## Ba2NiRuSi2 in P-4m2
r2SCAN+rVV10 results
monolayer strain on release from the crystal: 0.3 %
interlayer distance in the bulk crystal: 9.97 angstrom
shortest interlayer contact distance d_min: 4.98 angstrom

## tetragonal Ta3S2 in I4/mmm
r2SCAN+rVV10 results
monolayer strain on release from the crystal: 0.0 %
interlayer distance in the bulk crystal: 7.90 angstrom
shortest interlayer contact distance d_min: 3.50 angstrom

## Ni2SnTe2 in P63/mmc
r2SCAN+rVV10 results
monolayer strain on release from the crystal: -2.0 %
interlayer distance in the bulk crystal: 7.98 angstrom
shortest interlayer contact distance d_min: 3.66 angstrom

## rhombohedral Hf2PTe2 in R-3m
r2SCAN+rVV10 results
monolayer strain on release from the crystal: 0.0 %
interlayer distance in the bulk crystal: 9.85 angstrom
shortest interlayer contact distance d_min: 3.98 angstrom

## hexagonal Cu2SbTe2 in P6_3/mmc
r2SCAN+rVV10 results
monolayer strain on release from the crystal: -0.6 %
interlayer distance in the bulk crystal: 7.76 angstrom
shortest interlayer contact distance d_min: 3.64 angstrom

## rhombohedral nickel selenide in R-3m
r2SCAN+rVV10 results
monolayer strain on release from the crystal: 0.2 %
interlayer distance in the bulk crystal: 6.07 angstrom
shortest interlayer contact distance d_min: 3.54 angstrom

## rhombohedral SmHIBr in R3m
r2SCAN+rVV10 results
monolayer strain on release from the crystal: 0.0 %
interlayer distance in the bulk crystal: 7.38 angstrom
shortest interlayer contact distance d_min: 4.04 angstrom

## trigonal tin sesquiselenide in P-3m1
r2SCAN+rVV10 results
monolayer strain on release from the crystal: -0.3 %
interlayer distance in the bulk crystal: 9.46 angstrom
shortest interlayer contact distance d_min: 3.70 angstrom

## HfHTeCl in R3m
r2SCAN+rVV10 results
monolayer strain on release from the crystal: 0.0 %
interlayer distance in the bulk crystal: 7.00 angstrom
shortest interlayer contact distance d_min: 3.93 angstrom

## tetragonal LaAsOSe2 in P4/nmm
r2SCAN+rVV10 results
monolayer strain on release from the crystal: -0.2 %
interlayer distance in the bulk crystal: 14.08 angstrom
shortest interlayer contact distance d_min: 3.30 angstrom

## rhombohedral Ti2PSe2 in R-3m
r2SCAN+rVV10 results
monolayer strain on release from the crystal: 0.0 %
interlayer distance in the bulk crystal: 8.95 angstrom
shortest interlayer contact distance d_min: 3.63 angstrom

## Ta3NbSe2 in P4mm
r2SCAN+rVV10 results
monolayer strain on release from the crystal: 0.0 %
interlayer distance in the bulk crystal: 9.94 angstrom
shortest interlayer contact distance d_min: 3.64 angstrom

## trigonal Pr2GeBrCl in P3m1
r2SCAN+rVV10 results
monolayer strain on release from the crystal: -0.4 %
interlayer distance in the bulk crystal: 9.49 angstrom
shortest interlayer contact distance d_min: 3.74 angstrom

## rhombohedral YAuTe2 in R3m
r2SCAN+rVV10 results
monolayer strain on release from the crystal: -0.2 %
interlayer distance in the bulk crystal: 7.00 angstrom
shortest interlayer contact distance d_min: 4.07 angstrom

## rhombohedral ErTmGeI2 in R3m
r2SCAN+rVV10 results
monolayer strain on release from the crystal: 0.0 %
interlayer distance in the bulk crystal: 10.45 angstrom
shortest interlayer contact distance d_min: 4.21 angstrom

## monoclinic CrSb2S6 in C2/m
r2SCAN+rVV10 results
monolayer strain on release from the crystal: 0.0 %
interlayer distance in the bulk crystal: 5.85 angstrom
shortest interlayer contact distance d_min: 3.52 angstrom

## rhombohedral cadmium bromide in R-3m
r2SCAN+rVV10 results
monolayer strain on release from the crystal: 0.0 %
interlayer distance in the bulk crystal: 6.29 angstrom
shortest interlayer contact distance d_min: 3.91 angstrom

## tetragonal Pu2Ti2O5Te2 in I4/mmm
r2SCAN+rVV10 results
monolayer strain on release from the crystal: -0.4 %
interlayer distance in the bulk crystal: 12.78 angstrom
shortest interlayer contact distance d_min: 3.83 angstrom

## rhombohedral MnGe2Te4 in R-3m
r2SCAN+rVV10 results
monolayer strain on release from the crystal: 0.0 %
interlayer distance in the bulk crystal: 13.77 angstrom
shortest interlayer contact distance d_min: 4.04 angstrom

## TiTaSe4 in C2/m
r2SCAN+rVV10 results
monolayer strain on release from the crystal: 0.0 %
interlayer distance in the bulk crystal: 6.19 angstrom
shortest interlayer contact distance d_min: 3.63 angstrom

## trigonal Pd2RhTe6 in P-31m
r2SCAN+rVV10 results
monolayer strain on release from the crystal: -4.0 %
interlayer distance in the bulk crystal: 5.20 angstrom
shortest interlayer contact distance d_min: 3.38 angstrom

## tetragonal lutetium oxybromide in P4/nmm
r2SCAN+rVV10 results
monolayer strain on release from the crystal: -0.2 %
interlayer distance in the bulk crystal: 8.30 angstrom
shortest interlayer contact distance d_min: 3.87 angstrom

## trigonal AsP in P-3m1
r2SCAN+rVV10 results
monolayer strain on release from the crystal: -0.4 %
interlayer distance in the bulk crystal: 4.60 angstrom
shortest interlayer contact distance d_min: 3.78 angstrom

## monoclinic CaMgBr4 in C2/m
r2SCAN+rVV10 results
monolayer strain on release from the crystal: 0.0 %
interlayer distance in the bulk crystal: 6.27 angstrom
shortest interlayer contact distance d_min: 3.86 angstrom

## rhombohedral PdBr in R-3m
r2SCAN+rVV10 results
monolayer strain on release from the crystal: -0.6 %
interlayer distance in the bulk crystal: 7.07 angstrom
shortest interlayer contact distance d_min: 3.70 angstrom

## trigonal SrAu2Te2 in P-3m1
r2SCAN+rVV10 results
monolayer strain on release from the crystal: -0.6 %
interlayer distance in the bulk crystal: 7.80 angstrom
shortest interlayer contact distance d_min: 3.58 angstrom

## NbSiSe in P4/nmm
r2SCAN+rVV10 results
monolayer strain on release from the crystal: 0.0 %
interlayer distance in the bulk crystal: 9.42 angstrom
shortest interlayer contact distance d_min: 3.85 angstrom

## trigonal Mo3SeCl7 in P3m1
r2SCAN+U+rVV10 results
monolayer strain on release from the crystal: 0.0 %
interlayer distance in the bulk crystal: 5.86 angstrom
shortest interlayer contact distance d_min: 3.59 angstrom

## trigonal Ti2TaS6 in P-31m
r2SCAN+rVV10 results
monolayer strain on release from the crystal: 0.0 %
interlayer distance in the bulk crystal: 5.82 angstrom
shortest interlayer contact distance d_min: 3.51 angstrom

## ZrSeS in P63mc
r2SCAN+rVV10 results
monolayer strain on release from the crystal: 0.0 %
interlayer distance in the bulk crystal: 6.10 angstrom
shortest interlayer contact distance d_min: 3.77 angstrom

## rhombohedral Ba2PtCu in R3m
r2SCAN+rVV10 results
monolayer strain on release from the crystal: 0.4 %
interlayer distance in the bulk crystal: 8.32 angstrom
shortest interlayer contact distance d_min: 5.00 angstrom

## trigonal PdTeS in P3m1
r2SCAN+rVV10 results
monolayer strain on release from the crystal: -2.0 %
interlayer distance in the bulk crystal: 4.84 angstrom
shortest interlayer contact distance d_min: 3.12 angstrom